Within HSE06 hybrid DFT, Mo₂WSi₆ (No. 21) (under uniaxial strain of -1.5% in the [010] direction) is found to have a theoretical minimum direct band gap of 1.095 eV.
CaGaSnH (P3m1) was studied in DFT-LDA (remark: doubtful: the gap is so narrow that the bands may be crossed or inverted), where its theoretical minimum direct band gap equals 0.945 eV.
PbB₂GeO₆ (No. 148) (under biaxial strain of -1.5% in the (0001) plane) was studied in HSE06@PBE, where its theoretical minimum direct band gap equals 5.867 eV.
HfSeS (No. 164) was studied in optB88-vdW, where its theoretical minimum direct band gap equals 0.872 eV.